MgCdZn3Te5 (Cm, #8) by DFT-PBEsol → lowest ω_opt(Γ) (< 0 if imaginary) 34.88 cm-1
HT-TiPtGe (Pnma, #62), (001) facet, 3.7 Å thick by DFT-HSE06 (remark: doubtful) → work function φ 4.0 eV
Co3Ag (P-6m2, #187) by DFT-r2SCAN → bulk modulus B 166 GPa
Cs2BiCl5 (I4mm, #107), neutral cesium self-interstitial (Cs(i)), 32-atom simulation cell, with respect to the elemental phases by DFT-HSE06 → formation energy -0.9 eV
Hf2MoN3 (P-6m2, #187) by MVS → DOS near EF (about ±0.4 eV) 0.519 states/eV per atom
In2GaAsSb2 (I-4m2, #119), substitutional lead impurity at the indium site (Pb(In)), substituted fraction x = 1/10 by DFT-HSE06 → calculated occupied-unoccupied gap 0.000 eV
MoCr (Pm-3m, #221), (110) facet, 10.5 Å thick by DFT (LDA) → DOS near EF (about ±0.2 eV) 0.983 states/eV per atom
Zr5C4N (Immm), neutral N-on-C antisite (site 1 of 2), 30-atom cell by optB86b-vdW → DOS near EF (about ±0.4 eV) 0.186 states/eV per atom
NiAs-type TiSe (P63/mmc), Al substituting for Ti, 1 in 18 by DFT-HSE06 (remark: doubtful: the cells may differ in a second way, such as a distortion that only some of them made, so their differences needn't come from the stated change) → substitutional energy 2.6 eV
hexagonal Ni3N, substitutional platinum impurity at the nickel site (Pt(Ni)), substituted fraction x = 1/18 by PET-OMat-S (machine-learned potential) → substitutional energy 0.9 eV
Cd2SnO4 (Pbam, #55), neutral tin self-interstitial (Sn(i)), 28-atom simulation cell, with respect to the elemental phases by DFT-PBEsol → formation energy 4.9 eV
Zr6BiSb2O6 (Fmmm, #69) by DFT-r2SCAN → calculated band gap 0.0 eV
anti-CdI2-type Ta2C, substitutional gallium impurity at the tantalum site (Ga(Ta)), 16.7% Ga doping by rVV10 → DOS near EF (about ±0.4 eV) 0.397 states/eV per atom
BiTaO4 (P-1), Cr substituting for Bi (site 1 of 2), 1 in 4 by PBEsol+U (remark: doubtful: differences from other cells or methods may come from unequal k-meshes, smearings or other settings) → maximum atom-resolved spin moment 2.991 μ_B
A15 V3Ir by mBEEF → DOS near EF (about ±0.4 eV) 0.724 states/eV per atom
InGaAl3As5 (Cm, #8) by DFT-r2SCAN → volume 24 Å3/atom